Computed values

## surface reaction CH3CH(CH3)OH(ads) → CH3CH(CH2)OH(ads) + H(ads) on Ru(0001) precovered with 1.9 ethylcyclopentadienyl groups per nm², periodic surface cell of 1.59 square nanometres
r2SCAN+rVV10//rev-vdW-DF2 results
remark: the same calculation in rev-vdW-DF2 missed its lab check on clean surfaces' barriers; the clean surface's cell may differ in width
ΔEa,app (covered − clean), with gas-phase reference states: 0.43 eV

## the reaction H2* → 2 H* on Al/Ni-terminated NiAl(110) precovered with 7.5 Cl per nm², 0.94 nm² cell
optB88-vdW//rev-vdW-DF2 results
remark: the same calculation in rev-vdW-DF2 missed its lab check on clean surfaces' barriers; it binds differently on the clean surface
ΔEa,app (covered − clean), with gas-phase reference states: -0.27 eV

## splitting of surface-bound HCOOH into surface-bound CHOH and O on the molybdenum (110) surface already carrying 2.3 cyclopentadienyl ligands per square nanometer, periodic surface cell of 1.75 square nanometres
optB88-vdW//rev-vdW-DF2 results
remark: the same calculation in rev-vdW-DF2 missed its lab check on clean surfaces' barriers; the barrier may be too high, as the path starts above the reactants' lowest state; the clean surface's cell may differ in width
ΔEa,app (covered − clean), with gas-phase reference states: 0.12 eV

## reaction AlH3(N(CH3)3)* → AlH2(N(CH3)3)* + H* on Al-terminated θ-CuAl2(001) precovered with 1.1 dmap per nm², 1.83 nm² cell, dmap: 1-dimethylamino-2-propoxide
optB88-vdW//rev-vdW-DF2 results
remark: the same calculation in rev-vdW-DF2 missed its lab check on clean surfaces' barriers; the surface itself rearranges; the clean surface's cell may differ in width
ΔEa,app (covered − clean), with gas-phase reference states: -0.11 eV

## dissociation of adsorbed C2H2 into 2 adsorbed CH on Ir(111) at a Si precoverage of 16.5 nm⁻², periodic surface cell of 1.03 square nanometres
optB88-vdW//rev-vdW-DF2 results
remark: the same calculation in rev-vdW-DF2 missed its lab check on clean surfaces' barriers; the layer has a lower arrangement that the search missed; the surface itself rearranges; the layer is metastable; the clean surface's value is doubtful
ΔEa,app (covered − clean), with gas-phase reference states: 0.81 eV

## reaction Rh(cod)(Cp)* → Rh(cyclo[CCHCHCHCH])(cod)* + H* on Rh(111) precovered with 3.8 NH per nm², 1.57 nm² cell, cod: 1,5-cyclooctadiene
RPBE//rev-vdW-DF2 results
remark: it binds differently on the clean surface
ΔEa,app (covered − clean), with gas-phase reference states: 0.26 eV

## Cl loss from adsorbed SiH2Cl2 to give SiH2Cl* and Cl* on the Ni/Si termination of NiSi(111) in the presence of preadsorbed Si (2.6 atoms nm⁻²), periodic surface cell of 1.16 square nanometres
optB88-vdW//rev-vdW-DF2 results
remark: the same calculation in rev-vdW-DF2 missed its lab check on clean surfaces' barriers; the clean surface's value is doubtful
ΔEa,app (covered − clean), with gas-phase reference states: 0.60 eV

## the reaction SiHCl3* → SiCl3* + H* on Si-terminated C54-TiSi2(111) precovered with 8.8 Si per nm², 1.36 nm² cell
rev-vdW-DF2 results
remark: this method missed its lab check on clean surfaces' barriers; the clean surface's value is doubtful; it binds differently on the clean surface
ΔEa,app (covered − clean), with gas-phase reference states: 0.92 eV